rev-vdW-DF2 gives ZnGe3As2 (I-4m2) a net moment of 0.00 μB per atom.

GGA-PBEsol gives Ti2MnRh5B2 (P4/mbm) a net moment of 0.00 μB per atom.